{"formula": "hydroxylated α-cristobalite SiO2(101) (single silanols, 4.9 OH/nm²)", "case": "surface O atom (bonded to Si, and to Zr of the adsorbate; 0.4 Å below the adsorbate-free surface's top heavy atom) beside the adsorbed product of the step Zr-O-H* + Hf(NMe2)4 → Zr-O-Hf(NMe2)3* + HNMe2 (earlier: ZrCl4 binds at O-H and loses Cl as HCl, then H2O replaces the grafted group's Cl with OH, releasing HCl (three times)), coverage 0.61 per nm²", "xc": "HSE06 ΔSCF on r²SCAN+rVV10 geometries", "remark": "its lab check passed, but had no case like this; the product may have lower forms", "O 1s BE (vs. E_vac of the adsorbate-free surface, one-point calibration to experiment) [eV]": 536.88, "O 1s core-level shift with respect to the substrate line [eV]": -1.08}